First-principles data

Q: What does r2SCAN give for Mn3Zn2Ga2 (space group No. 12)?
A: The closest Zn–Zn contact distance is 2.49 Å, the nearest-neighbour Zn–Ga distance is 2.59 Å and the nearest-neighbour Mn–Ga distance is 2.60 Å.

Q: What does r2SCAN+rVV10 give for Hg3InAsSCl4 (space group No. 186)?
A: The nearest-neighbour In–Cl distance is 2.36 Å, the nearest-neighbour Hg–S distance is 2.43 Å and the nearest-neighbour Hg–As distance is 2.48 Å.

Q: What does r2SCAN give for La2MgTcO6 (space group No. 12)?
A: The nearest-neighbour Tc–O distance is 2.01 Å, the nearest-neighbour Mg–O distance is 2.04 Å and the nearest-neighbour La–O distance is 2.37 Å.

Q: What does r2SCAN give for Am2Ti2O5S2 (space group No. 139)?
A: The nearest-neighbour Ti–O distance is 1.80 Å, the nearest-neighbour Am–O distance is 2.48 Å and the nearest-neighbour Am–S distance is 2.84 Å.

Task: estimate the r2SCAN result for Mg3AgBi (space group No. 11).
Answer: nearest-neighbour Mg–Ag distance 2.67 Å and nearest-neighbour Mg–Bi distance 3.02 Å

Task: estimate the r2SCAN result for SrLaGe3 (space group No. 63).
Answer: closest Ge–Ge contact distance 2.50 Å, nearest-neighbour Sr–Ge distance 3.17 Å and nearest-neighbour La–Ge distance 3.33 Å

Task: estimate the r2SCAN+rVV10 result for C2H12O4S (space group P21/c).
Answer: nearest-neighbour H–O distance 0.98 Å, nearest-neighbour C–H distance 1.09 Å and nearest-neighbour O–S distance 1.53 Å

Task: estimate the r2SCAN result for Sc2PtAg (space group No. 225).
Answer: nearest-neighbour Sc–Ag distance 2.89 Å and nearest-neighbour Sc–Pt distance 2.89 Å

Q: What does r2SCAN+U give for Rb3Zn2VF9 (space group No. 164)?
A: The nearest-neighbour Zn–F distance is 2.04 Å, the nearest-neighbour V–F distance is 2.10 Å and the nearest-neighbour Rb–F distance is 2.92 Å.

Task: estimate the r2SCAN result for Mg2Rh5ZnP2 (space group P4/mbm).
Answer: nearest-neighbour Rh–P distance 2.28 Å, nearest-neighbour Mg–P distance 2.62 Å and nearest-neighbour Rh–Zn distance 2.64 Å

Task: estimate the r2SCAN result for SrCaS6 (space group C2).
Answer: closest S–S contact distance 2.07 Å, nearest-neighbour Ca–S distance 2.82 Å and nearest-neighbour Sr–S distance 3.03 Å

Q: What does r2SCAN give for LaCuSi (space group No. 194)?
A: The nearest-neighbour Cu–Si distance is 2.43 Å and the nearest-neighbour La–Cu distance is 3.21 Å.

Task: estimate the r2SCAN+U result for In2UBr2Cl4 (space group No. 12).
Answer: nearest-neighbour U–Cl distance 2.64 Å, nearest-neighbour U–Br distance 2.79 Å and nearest-neighbour In–Cl distance 3.06 Å

Task: estimate the r2SCAN result for Hf2ZrTiN4 (space group P2/m).
Answer: nearest-neighbour Hf–N distance 2.22 Å, nearest-neighbour Ti–N distance 2.23 Å and nearest-neighbour Zr–N distance 2.26 Å

Task: estimate the r2SCAN result for NdPS (space group No. 62).
Answer: closest P–P contact distance 2.24 Å and nearest-neighbour Nd–S distance 2.83 Å

Task: estimate the r2SCAN+U+rVV10 result for Cs3CrBr6 (space group No. 14).
Answer: nearest-neighbour Cr–Br distance 2.52 Å and nearest-neighbour Cs–Br distance 3.40 Å

Q: What does r2SCAN+U give for BiTiWO6 (space group No. 5)?
A: The nearest-neighbour W–O distance is 1.90 Å, the nearest-neighbour Ti–O distance is 1.94 Å and the nearest-neighbour Bi–O distance is 2.29 Å.

Q: What does r2SCAN+rVV10 give for Rb2KCl3 (space group No. 71)?
A: The nearest-neighbour K–Cl distance is 3.14 Å and the nearest-neighbour Rb–Cl distance is 3.23 Å.

Q: What does r2SCAN+U give for NaBaFeCmO6 (space group No. 216)?
A: The nearest-neighbour Fe–O distance is 1.96 Å, the shortest Cm–O bond length is 2.10 Å, the nearest-neighbour Ba–O distance is 2.87 Å and the nearest-neighbour Na–O distance is 2.87 Å.

Q: What does r2SCAN give for K3Sr(PO4)2 (space group No. 12)?
A: The nearest-neighbour P–O distance is 1.54 Å, the nearest-neighbour Sr–O distance is 2.43 Å and the nearest-neighbour K–O distance is 2.58 Å.

Task: estimate the r2SCAN+U+rVV10 result for Tl3Cu2Br2Cl5 (space group No. 139).
Answer: nearest-neighbour Cu–Cl distance 2.37 Å, nearest-neighbour Cu–Br distance 2.47 Å and nearest-neighbour Tl–Cl distance 3.22 Å

Q: What does r2SCAN give for CeAsOSe2 (space group No. 11)?
A: The nearest-neighbour Ce–O distance is 2.34 Å and the nearest-neighbour As–Se distance is 2.41 Å.

Q: What does r2SCAN give for Ca2Mg (space group No. 63)?
A: The nearest-neighbour Ca–Mg distance is 3.41 Å.

Task: estimate the r2SCAN result for Pt3AuB (space group C2/m).
Answer: nearest-neighbour Pt–B distance 2.15 Å and nearest-neighbour Pt–Au distance 2.78 Å

Task: estimate the r2SCAN result for β-CaP2O6.
Answer: nearest-neighbour P–O distance 1.48 Å and nearest-neighbour Ca–O distance 2.34 Å

Task: estimate the r2SCAN result for MnPt8Cu2 (space group No. 12).
Answer: nearest-neighbour Pt–Cu distance 2.66 Å, closest Pt–Pt contact distance 2.69 Å and nearest-neighbour Mn–Pt distance 2.73 Å

Task: estimate the r2SCAN result for NbV2Sn (space group P4/mmm).
Answer: nearest-neighbour Nb–V distance 2.79 Å and nearest-neighbour V–Sn distance 2.79 Å

Task: estimate the r2SCAN result for Cu3Zn2Si (space group P63/mmc).
Answer: nearest-neighbour Cu–Si distance 2.35 Å and nearest-neighbour Cu–Zn distance 2.71 Å

Q: What does r2SCAN give for Fe3NiRh2 (space group No. 65)?
A: The nearest-neighbour Fe–Ni distance is 2.48 Å and the nearest-neighbour Fe–Rh distance is 2.55 Å.

Task: estimate the r2SCAN result for Sc2HfZr4 (space group No. 160).
Answer: nearest-neighbour Hf–Zr distance 3.12 Å, closest Zr–Zr contact distance 3.17 Å and nearest-neighbour Sc–Zr distance 3.18 Å

Q: What does r2SCAN give for La3Rh9B2As (space group No. 164)?
A: The nearest-neighbour Rh–B distance is 2.09 Å, the nearest-neighbour Rh–As distance is 2.36 Å and the nearest-neighbour La–Rh distance is 3.07 Å.

Task: estimate the r2SCAN result for Y2NiZn2 (space group No. 12).
Answer: nearest-neighbour Ni–Zn distance 2.43 Å and nearest-neighbour Y–Ni distance 2.83 Å